Calculations on gaseous FeI(CO)3 (name: tricarbonyliodoiron) with PBE0-D3(BJ)//ωB97X-D3(BJ) (remark: not checked against measurements; a ground state's spin is unsure) yield a vertical ionization potential of 8.32 eV, an adiabatic ionization energy of 7.83 eV and an adiabatic electron affinity EA_ad of 2.75 eV.

Calculations on gaseous SiO(OH) (name: hydroxooxosilicon) with ωB97M-V//ωB97X-D3(BJ) (remark: not checked against measurements) yield a vertical ionization potential of 10.22 eV, an adiabatic ionization energy of 9.10 eV, an electron affinity (vertical) of 2.25 eV, an adiabatic electron affinity EA_ad of 2.62 eV and an anion VDE of 2.93 eV.

With ωB97M-V//ωB97X-D3(BJ), we obtain for gaseous Ru(OH)2 (name: dihydroxoruthenium) (remark: not checked against measurements) a vertical ionization potential of 9.08 eV, an electron affinity (vertical) of 1.39 eV, an adiabatic electron affinity EA_ad of 1.57 eV and an anion VDE of 1.69 eV.

Calculations on gaseous PHCl2 (name: dichlorophosphine) with ωB97M-V//ωB97X-D3(BJ) yield a vertical ionization potential of 10.20 eV.

Calculations on gaseous TeH (name: tellurium monohydride) with CCSD(T)//ωB97X-D3(BJ) (remark: not checked against measurements) yield a vertical ionization potential of 9.00 eV, an adiabatic ionization energy of 9.00 eV, an electron affinity (vertical) of 1.99 eV and an anion VDE of 2.00 eV.

With B2GP-PLYP-D3(BJ)//ωB97X-D3(BJ), we obtain for gaseous GeH3(iBu) (name: isobutylgermane) (remark: not checked against measurements) a vertical ionization potential of 10.26 eV and an adiabatic ionization energy of 9.24 eV.

With CCSD(T)//ωB97X-D3(BJ), we obtain for gaseous AuI (name: gold monoiodide) (remark: not checked against measurements; includes a large, rough spin-orbit shift) a vertical ionization potential of 9.04 eV and an adiabatic ionization energy of 9.04 eV.

With r2SCAN-D4//ωB97X-D3(BJ), we obtain for gaseous Zr(NMe2) (name: (dimethylamido)zirconium) (remark: not checked against measurements; a ground state's spin is unsure) a vertical ionization potential of 5.56 eV, an adiabatic ionization energy (rearranged cation) of 5.48 eV, an electron affinity (vertical) of 0.51 eV and an adiabatic electron affinity EA_ad of 0.59 eV.

With CCSD(T)//ωB97X-D3(BJ), we obtain for gaseous InMeI2 (name: diiodo(methyl)indium) (remark: not checked against measurements) a vertical ionization potential of 9.24 eV, an adiabatic ionization energy of 8.88 eV and an adiabatic electron affinity EA_ad of 1.75 eV.

Calculations on gaseous GaMe2(NEt2) (name: (diethylamido)dimethylgallium) with ωB97M-V//ωB97X-D3(BJ) yield a vertical ionization potential of 7.72 eV.

With r2SCAN-D4//ωB97X-D3(BJ), we obtain for gaseous ZnEt(NHtBu) (name: (tert-butylamido)(ethyl)zinc) (remark: not checked against measurements) a vertical ionization potential of 7.58 eV and an adiabatic ionization energy of 7.38 eV.

Calculations on gaseous ZrCl2(NMe2) (name: dichloro(dimethylamido)zirconium) with PBE0-D3(BJ)//ωB97X-D3(BJ) (remark: not checked against measurements) yield a vertical ionization potential of 6.90 eV, an adiabatic ionization energy of 6.78 eV, an electron affinity (vertical) of 0.60 eV, an adiabatic electron affinity EA_ad of 0.67 eV and an anion VDE of 0.71 eV.

With PBE0-D3(BJ)//ωB97X-D3(BJ), we obtain for gaseous CH2FO (name: fluoromethoxy radical) (remark: not checked against measurements) a vertical ionization potential of 12.15 eV, an adiabatic ionization energy (rearranged cation) of 7.34 eV, an electron affinity (vertical) of 1.97 eV and an anion VDE of 2.82 eV.

With B2GP-PLYP-D3(BJ)//ωB97X-D3(BJ), we obtain for gaseous HfBr (name: hafnium monobromide) (remark: not checked against measurements; includes a large, rough spin-orbit shift; spin-contaminated) a vertical ionization potential of 6.99 eV and an adiabatic ionization energy of 6.88 eV.

With CCSD(T)//ωB97X-D3(BJ), we obtain for gaseous NiO2 (name: nickel dioxide) (remark: not checked against measurements; a ground state's spin is unsure) a vertical ionization potential of 10.94 eV.

With PBE0-D3(BJ)//ωB97X-D3(BJ), we obtain for gaseous Ru(EtCp)Me(CO)2 (name: dicarbonyl(ethylcyclopentadienyl)(methyl)ruthenium) (remark: not checked against measurements) a vertical ionization potential of 8.03 eV, an adiabatic ionization energy of 7.60 eV, an adiabatic electron affinity EA_ad of 0.16 eV and an anion VDE of 1.04 eV.

With ωB97M-V//ωB97X-D3(BJ), we obtain for gaseous AlH2(OiPr) (name: dihydrido(isopropoxo)aluminium) (remark: not checked against measurements) a vertical ionization potential of 10.32 eV, an adiabatic ionization energy of 9.44 eV, an adiabatic electron affinity EA_ad of 0.03 eV and an anion VDE of 0.82 eV.

Calculations on gaseous InH2 (name: indium dihydride) with ωB97M-V//ωB97X-D3(BJ) (remark: not checked against measurements) yield a vertical ionization potential of 7.60 eV, an adiabatic ionization energy of 6.66 eV, an electron affinity (vertical) of 0.92 eV, an adiabatic electron affinity EA_ad of 1.36 eV and an anion VDE of 1.68 eV.

Calculations on gaseous Ni(C2Me2)(CO)3 (name: (2-butyne)tricarbonylnickel) with B2GP-PLYP-D3(BJ)//ωB97X-D3(BJ) (remark: not checked against measurements; the double hybrid and the other functionals disagree) yield a vertical ionization potential of 9.30 eV and an adiabatic ionization energy of 8.99 eV.

Calculations on gaseous PFBr (name: bromofluorophosphorus) with PBE0-D3(BJ)//ωB97X-D3(BJ) (remark: not checked against measurements) yield a vertical ionization potential of 8.90 eV, an adiabatic ionization energy of 8.71 eV, an electron affinity (vertical) of 1.00 eV, an adiabatic electron affinity EA_ad of 1.22 eV and an anion VDE of 1.42 eV.

Calculations on gaseous Y(OH)3 (name: trihydroxoyttrium) with r2SCAN-D4//ωB97X-D3(BJ) (remark: not checked against measurements) yield a vertical ionization potential of 9.50 eV and an adiabatic ionization energy of 9.26 eV.

With ωB97M-V//ωB97X-D3(BJ), we obtain for gaseous LaCl2(NEtMe) (name: dichloro(ethylmethylamido)lanthanum) (remark: not checked against measurements) a vertical ionization potential of 8.27 eV, an adiabatic ionization energy of 7.51 eV, an electron affinity (vertical) of 0.75 eV, an adiabatic electron affinity EA_ad of 0.84 eV and an anion VDE of 0.98 eV.

Calculations on gaseous FeCpH(CO) (name: carbonyl(cyclopentadienyl)hydridoiron) with B2GP-PLYP-D3(BJ)//ωB97X-D3(BJ) (remark: not checked against measurements; spin-contaminated) yield a vertical ionization potential of 8.12 eV, an electron affinity (vertical) of 1.21 eV, an adiabatic electron affinity EA_ad of 1.61 eV and an anion VDE of 1.56 eV.

With ωB97M-V//ωB97X-D3(BJ), we obtain for gaseous Al(nPr)Cl2 (name: dichloro(propyl)aluminium) a vertical ionization potential of 10.38 eV and an adiabatic ionization energy of 9.35 eV.

With B2GP-PLYP-D3(BJ)//ωB97X-D3(BJ), we obtain for gaseous PHBr (name: bromohydridophosphorus) (remark: not checked against measurements) a vertical ionization potential of 8.99 eV, an adiabatic ionization energy of 8.91 eV, an electron affinity (vertical) of 1.33 eV, an adiabatic electron affinity EA_ad of 1.48 eV and an anion VDE of 1.56 eV.

With ωB97M-V//ωB97X-D3(BJ), we obtain for gaseous GeCl2Br (name: bromodichlorogermyl radical) (remark: not checked against measurements) a vertical ionization potential of 9.45 eV, an adiabatic ionization energy of 8.36 eV, an electron affinity (vertical) of 2.94 eV, an adiabatic electron affinity EA_ad of 3.87 eV and an anion VDE of 4.45 eV.

Calculations on gaseous NbFCl2 (name: dichlorofluoroniobium) with CCSD(T)//ωB97X-D3(BJ) (remark: not checked against measurements) yield a vertical ionization potential of 8.38 eV, an adiabatic ionization energy of 8.18 eV, an electron affinity (vertical) of 1.29 eV, an adiabatic electron affinity EA_ad of 1.71 eV and an anion VDE of 2.12 eV.

Calculations on gaseous SiOFBr (name: bromofluorooxosilicon) with CCSD(T)//ωB97X-D3(BJ) yield a vertical ionization potential of 11.55 eV and an adiabatic ionization energy of 10.98 eV.

With r2SCAN-D4//ωB97X-D3(BJ), we obtain for gaseous CuCp2 (name: bis(cyclopentadienyl)copper) (remark: not checked against measurements) a vertical ionization potential of 6.74 eV, an adiabatic ionization energy (rearranged cation) of 6.63 eV, an electron affinity (vertical) of 1.28 eV and an anion vertical detachment energy (after anion rearrangement) of 2.09 eV.

Calculations on gaseous AuCl(CNMe) (name: chloro(methyl isocyanide)gold) with CCSD(T)//ωB97X-D3(BJ) (remark: not checked against measurements) yield a vertical ionization potential of 9.38 eV, an adiabatic ionization energy of 9.34 eV, an adiabatic electron affinity EA_ad of 0.58 eV and an anion VDE of 1.85 eV.

Calculations on gaseous Se(vinyl) (name: vinylselenium) with PBE0-D3(BJ)//ωB97X-D3(BJ) (remark: not checked against measurements) yield a vertical ionization potential of 8.63 eV, an electron affinity (vertical) of 1.93 eV, an adiabatic electron affinity EA_ad of 2.00 eV and an anion VDE of 2.02 eV.

Calculations on gaseous RhBr(CO) (name: bromo(carbonyl)rhodium) with B2GP-PLYP-D3(BJ)//ωB97X-D3(BJ) (remark: not checked against measurements) yield a vertical ionization potential of 9.23 eV, an adiabatic ionization energy of 9.00 eV, an electron affinity (vertical) of 2.93 eV, an adiabatic electron affinity EA_ad of 3.14 eV and an anion VDE of 3.25 eV.